Calculated properties

formula; space group; case; experiment; functional; heat of formation [eV atom⁻¹]
TlIrSe3; Cmcm; -; -; r²SCAN+rVV10; -0.35
cubic Fe₃Ga; No. 223; -; -; GGA-PBE; -0.06
rhombohedral H₃B₇O₉; No. 146; non-spin-polarized; -; GGA-PBE; -1.86
triclinic Pb₂TiReO₆; No. 2; -; -; HSE06; -1.78
TaMoO4; P2/c; -; -; r²SCANh; -2.60
trigonal ZnBeS₂; No. 156; -; -; vdW-DF3-opt2; -0.96
BeGeP2; I-42d; -; -; r²SCAN; -0.34
triclinic LiNiFe₂F₈; No. 2; -; -; r²SCAN+U; -2.62
tetragonal HoThAsS; No. 123; -; -; r²SCAN; -1.91
tetragonal RbZn₄Sb₃; No. 123; -; -; r²SCAN+rVV10; -0.20
monoclinic Li₂ReO₃; No. 12; -; -; r²SCAN; -1.96
1T-LiTiSe₂; -; -; -; r²SCAN+rVV10; -1.43
Be4UN4; I4/m; -; -; r²SCAN; -1.21
rhombohedral TlGdSe₂; No. 166; -; -; r²SCAN; -1.58
monoclinic Sc₃CNF₂; No. 11; -; -; r²SCAN+rVV10; -2.58
tetragonal SrZnCl₄; No. 88; -; -; r²SCAN+rVV10; -2.19
trigonal Pb₃Mg₃(TeO₆)(PO₄)₂; No. 150; -; -; r²SCAN+rVV10; -2.23
Li3AsO4; I-42m; -; Li3AsO4 (orthorhombic, Pmn21): formation enthalpy -1623.4 kJ/mol (298 K); r²SCAN; -2.07
tetragonal Tl₃Cu₂O₄Br; No. 123; -; -; r²SCAN+rVV10; -0.75
monoclinic Li₂MgSnSe₄; No. 10; -; -; r²SCAN+rVV10; -1.03
Eu2NiCuAs2; Imm2; -; -; r²SCAN; -0.95
cubic KPtTlH₆; No. 216; -; -; r²SCAN; -0.25
Ti4CoGeSb2; I4/mcm; no spin; -; r²SCAN; -0.50
tetragonal potassium tetrahydroborate; -; -; KBH4 (Fm-3m): formation enthalpy -226.9 kJ/mol (single crystal, 298.15 K); r²SCAN; -0.46